| Compound | System | Method | Remark | Result |
|---|---|---|---|---|
| clean copper (111) surface | reaction RuO4 → RuO4* (between the inhibitors) at a full inhibitor layer of thiophene (bound by thiophene → C4H3S* + ½ H2; 4.7 per nm²), 1.48 nm² cell, gas at 10 Pa | transition-state theory on rev-vdW-DF2//r2SCAN+rVV10 | not checked against measurements; from a constrained structure, not a true saddle; the adsorbed precursor is ionized, so this holds only at about one per cell; the inhibitors move aside, over an unknown barrier; the top may be a constrained point on the way into the layer; with estimated vibrations | lg(r_net / s⁻¹) per site, competing pathways excluded, T = 150 °C 2.8; lg(r_net / s⁻¹) per site, competing pathways excluded, T = 250 °C 0.6; lg(r_net / s⁻¹) per site, competing pathways excluded, T = 350 °C -1.6 |
| clean TiN (100) facet | reaction MoO2Cl2 → MoO2Cl* + Cl* at a full inhibitor layer of 1,2-ethanedithiol (bound by ethanedithiol → C2H5S2* + ½ H2; 3.4 per nm²), less one molecule per cell,, 1.78 nm² cell, gas at 10 Pa | transition-state theory on optB88-vdW//r2SCAN+rVV10 | not checked against measurements; an unconfirmed saddle; other bonds change too; the product can fall back, so it assumes a further step that takes 1 s; the reference layer relaxed to a lower form; with estimated vibrations | lg(r_net / s⁻¹) per site, competing pathways excluded, T = 250 °C 4.2; lg(r_net / s⁻¹) per site, competing pathways excluded, T = 400 °C 3.9; lg(r_net / s⁻¹) per site, competing pathways excluded, T = 550 °C 3.6 |
| clean tungsten (110) surface | reaction Hf(MeCp)2Me2 → C14H19Hf* + H* (by C-H scission; Hf(MeCp)2Me2 = dimethylbis(methylcyclopentadienyl)hafnium) at a full inhibitor layer of bis(dimethylamino)dimethylsilane (bound by SiMe2(NMe2)2 → SiC4H12N* + C2H6N*; 1.3 per nm²), less one molecule per cell,, 1.48 nm² cell, gas at 10 Pa | transition-state theory on rev-vdW-DF2//r2SCAN+rVV10 | not checked against measurements; a higher saddle may lie on the way; with estimated vibrations | lg(r_net / s⁻¹) per site, competing pathways excluded, T = 150 °C 4.1; lg(r_net / s⁻¹) per site, competing pathways excluded, T = 250 °C 4.1; lg(r_net / s⁻¹) per site, competing pathways excluded, T = 350 °C 4.0 |
| clean ruthenium (10-10) surface | reaction MoF6 → MoF5* + F*, 0.92 nm² cell, gas at 10 Pa | transition-state theory on r2SCAN+rVV10 | this method missed its lab check on sticking probabilities; r2SCAN+rVV10's magnetism here may be an artefact | lg(r_net / s⁻¹) per site, competing pathways excluded, T = 150 °C 4.2; lg(r_net / s⁻¹) per site, competing pathways excluded, T = 250 °C 4.2; lg(r_net / s⁻¹) per site, competing pathways excluded, T = 350 °C 4.1; lg(r_net / s⁻¹) per site, competing pathways excluded, T = 450 °C 4.1 |
| OH-terminated amorphous HfO2 (6.7 OH nm⁻²) | reaction GaCl3 → GaCl2* + Cl* at a full inhibitor layer of aniline (bound by aniline + OH* → C6H6N* + H2O; 4.2 per nm²), 1.19 nm² cell, gas at 10 Pa | transition-state theory on optB88-vdW//r2SCAN+rVV10 | not checked against measurements; from a constrained structure, not a true saddle; one patch of a glass that a learned potential made; the constraint may raise the top; the product can fall back, so it assumes a further step that takes 1 s; with estimated vibrations | lg(r_net / s⁻¹) per site, competing pathways excluded, T = 150 °C -12.1; lg(r_net / s⁻¹) per site, competing pathways excluded, T = 250 °C -12.4; lg(r_net / s⁻¹) per site, competing pathways excluded, T = 350 °C -12.5 |
| α-cristobalite SiO2(101) with 4.9 NH2 per nm² | reaction N-H* + Hf(MeCp)2Me(OMe) → N-Hf(MeCp)2(OMe)* + CH4 (Hf(MeCp)2Me(OMe) = methoxo(methyl)bis(methylcyclopentadienyl)hafnium), 1.63 nm² cell, gas at 10 Pa | transition-state theory on rev-vdW-DF2//r2SCAN+rVV10 | this method missed its lab check on sticking probabilities; the slab has a lower form; the surface is metastable, as it has a lower form; with estimated vibrations | lg(r_net / s⁻¹) per site, competing pathways excluded, T = 150 °C -10.9; lg(r_net / s⁻¹) per site, competing pathways excluded, T = 250 °C -9.7; lg(r_net / s⁻¹) per site, competing pathways excluded, T = 350 °C -8.8; lg(r_net / s⁻¹) per site, competing pathways excluded, T = 450 °C -8.2 |
| amorphous Si3N4 film surface with NH2 and NH site densities of 4.3 and 4.3 nm⁻², respectively | reaction [C2H4S2]H* + Hf(NMe2)4 → [C2H4S2]Hf(NMe2)3* + HNMe2 (Hf(NMe2)4 = tetrakis(dimethylamido)hafnium) at a full inhibitor layer of 1,2-ethanedithiol (bound by ethanedithiol + NH2* → C2H5S2* + NH3; 3.4 per nm²), 1.16 nm² cell, gas at 10 Pa | transition-state theory on ωB97M-V//r2SCAN+rVV10 | not checked against measurements; its edge-sharing tetrahedra may be unusually reactive; one patch of a glass that a learned potential made; the reference layer relaxed to a lower form; the slab has a lower form; the top may be a constrained point on the way into the layer; with estimated vibrations | lg(r_net / s⁻¹) per site, competing pathways excluded, T = 150 °C 3.9; lg(r_net / s⁻¹) per site, competing pathways excluded, T = 250 °C 2.8; lg(r_net / s⁻¹) per site, competing pathways excluded, T = 350 °C 1.9 |
| OH-terminated amorphous Al2O3 (7.2 OH nm⁻²) | reaction MoCl5 → MoCl4* + Cl* at a full inhibitor layer of pinacolborane (bound by HBpin + H* → BC6H12O2* + H2; 2.7 per nm²), less one molecule per cell,, 1.11 nm² cell, gas at 10 Pa | transition-state theory on rev-vdW-DF2//r2SCAN+rVV10 | not checked against measurements; from a constrained structure, not a true saddle; one patch of a glass that a learned potential made; the product can fall back, so it assumes a further step that takes 1 s; the slab has a lower form; with estimated vibrations | lg(r_net / s⁻¹) per site, competing pathways excluded, T = 250 °C -9.4; lg(r_net / s⁻¹) per site, competing pathways excluded, T = 400 °C -10.4; lg(r_net / s⁻¹) per site, competing pathways excluded, T = 550 °C -11.0 |
| wurtzite-structure (B4) CoO(0001) with 5.7 bridging OH per nm², standing in for the native oxide of cobalt | reaction Ru(PhEt)(Et-chd) → Ru(PhEt)* + Et-chd (Ru(PhEt)(Et-chd) = (1-ethyl-1,4-cyclohexadiene)(ethylbenzene)ruthenium), 1.40 nm² cell, gas at 10 Pa | transition-state theory on rev-vdW-DF2//r2SCAN+rVV10 | this method missed its lab check on sticking probabilities; a lower path may exist; crowded by its periodic images; this method nearly closes the oxide's gap | lg(r_net / s⁻¹) per site, competing pathways excluded, T = 150 °C -5.8; lg(r_net / s⁻¹) per site, competing pathways excluded, T = 250 °C -4.9; lg(r_net / s⁻¹) per site, competing pathways excluded, T = 350 °C -4.2; lg(r_net / s⁻¹) per site, competing pathways excluded, T = 450 °C -3.7 |
| amorphous MoO3 with 4.1 OH per nm² (a model of molybdenum's native oxide), carrying the product of Ru(PhEt)(Et-chd) → Ru(PhEt)* + Et-chd | reaction Ru(PhEt)* + H2 → Ru(H2)* + PhEt, 1.46 nm² cell, gas at 10 Pa | transition-state theory on optB88-vdW//r2SCAN+rVV10 | not checked against measurements; a lower path may exist; a structure isn't fully relaxed; from a constrained structure, not a true saddle; includes a rearrangement of the surface; its electronic state is in doubt; one patch of a glass that a learned potential made; the precursor's own reaction is doubtful; with estimated vibrations | lg(r_net / s⁻¹) per site, competing pathways excluded, T = 150 °C -7.2; lg(r_net / s⁻¹) per site, competing pathways excluded, T = 250 °C -4.1; lg(r_net / s⁻¹) per site, competing pathways excluded, T = 350 °C -2.2; lg(r_net / s⁻¹) per site, competing pathways excluded, T = 450 °C -1.0 |
| bare Mo(110) | reaction [C6H6N]* + Si(OH)(OtBu)3 → OH* + [C6H6N]Si(OtBu)3* (Si(OH)(OtBu)3 = tris(tert-butoxy)(hydroxy)silane) at a full inhibitor layer of aniline (bound by aniline → C6H6N* + ½ H2; 2.6 per nm²), less one molecule per cell,, 1.54 nm² cell, gas at 10 Pa | transition-state theory on optB88-vdW//r2SCAN+rVV10 | not checked against measurements; the product can fall back, so it assumes a further step that takes 1 s; with estimated vibrations | lg(r_net / s⁻¹) per site, competing pathways excluded, T = 150 °C -3.3; lg(r_net / s⁻¹) per site, competing pathways excluded, T = 250 °C -2.8; lg(r_net / s⁻¹) per site, competing pathways excluded, T = 350 °C -4.9 |
| clean NiSi(010) (Pnma setting, b the shortest axis) | reaction MoO2Cl2 → MoOCl2* + O* at a full inhibitor layer of butanethiol (bound by BuSH → C4H9S* + H*; 4.4 per nm²), less one molecule per cell,, 1.13 nm² cell, gas at 10 Pa | transition-state theory on rev-vdW-DF2//r2SCAN+rVV10 | not checked against measurements; from a constrained structure, not a true saddle; the rate leaves out the wait in a deeper state, so may be far too fast; the reference layer relaxed to a lower form; the slab has a lower form; the top may be a constrained point on the way into the layer; with estimated vibrations | lg(r_net / s⁻¹) per site, competing pathways excluded, T = 250 °C -0.3; lg(r_net / s⁻¹) per site, competing pathways excluded, T = 400 °C -1.2; lg(r_net / s⁻¹) per site, competing pathways excluded, T = 550 °C -3.5 |
| amorphous Ta2O5 with 4.7 OH per nm² | reaction O-H* + MoCl5 → O-MoCl4* + HCl at a full inhibitor layer of ethanol (bound by EtOH + OH* → C2H5O* + H2O; 4.7 per nm²), less one molecule per cell,, 1.27 nm² cell, gas at 10 Pa | transition-state theory on optB88-vdW//r2SCAN+rVV10 | not checked against measurements; a surface atom is drawn up, over an unknown barrier; from a constrained structure, not a true saddle; one patch of a glass that a learned potential made; the inhibitors move aside, over an unknown barrier; the slab has a lower form; the top may be a constrained point on the way into the layer; with estimated vibrations | lg(r_net / s⁻¹) per site, competing pathways excluded, T = 250 °C 2.9; lg(r_net / s⁻¹) per site, competing pathways excluded, T = 400 °C 2.4; lg(r_net / s⁻¹) per site, competing pathways excluded, T = 550 °C 2.1 |
| bare C54-TiSi2(001) | reaction MoO2Cl2 → MoOCl2* + O* at a full inhibitor layer of ethanol (bound by EtOH → C2H5O* + H*; 5.1 per nm²), 1.57 nm² cell, gas at 10 Pa | transition-state theory on optB88-vdW//r2SCAN+rVV10 | not checked against measurements; from a constrained structure, not a true saddle; the inhibitors move aside, over an unknown barrier; the product can fall back, so it assumes a further step that takes 1 s; the slab has a lower form; the top may be a constrained point on the way into the layer; with estimated vibrations | lg(r_net / s⁻¹) per site, competing pathways excluded, T = 250 °C -0.2 |
| bare cubic TaN(100), distorted | reaction Ru(EtCp)(dmpd) → Ru(EtCp)* + dmpd* (Ru(EtCp)(dmpd) = (2,4-dimethylpentadienyl)(ethylcyclopentadienyl)ruthenium), 1.54 nm² cell, gas at 10 Pa | transition-state theory on optB88-vdW//r2SCAN+rVV10 | r2SCAN+rVV10 missed its lab check on sticking probabilities; a higher saddle may lie on the way; a structure isn't fully relaxed; an unconfirmed saddle; crowded by its periodic images; its electronic state is in doubt; the adsorbed molecule has a nearly broken bond; the ideal slab's distortion is peculiar to this cell; with estimated vibrations | lg(r_net / s⁻¹) per site, competing pathways excluded, T = 150 °C -8.4; lg(r_net / s⁻¹) per site, competing pathways excluded, T = 250 °C -4.2; lg(r_net / s⁻¹) per site, competing pathways excluded, T = 350 °C -1.4; lg(r_net / s⁻¹) per site, competing pathways excluded, T = 450 °C 0.6 |
| OH-terminated a-WO3 (4.1 OH/nm²) as a model for tungsten native oxide | reaction O-H* + Ru(EtCp)(NC4H4) → O-Ru(NC4H4)* + EtCpH (Ru(EtCp)(NC4H4) = (ethylcyclopentadienyl)(pyrrolyl)ruthenium), 1.46 nm² cell, gas at 10 Pa | transition-state theory on optB88-vdW//r2SCAN+rVV10 | r2SCAN+rVV10 missed its lab check on sticking probabilities; a lower path may exist; one patch of a glass that a learned potential made | lg(r_net / s⁻¹) per site, competing pathways excluded, T = 150 °C -9.6; lg(r_net / s⁻¹) per site, competing pathways excluded, T = 250 °C -4.5; lg(r_net / s⁻¹) per site, competing pathways excluded, T = 350 °C -3.0; lg(r_net / s⁻¹) per site, competing pathways excluded, T = 450 °C -2.0 |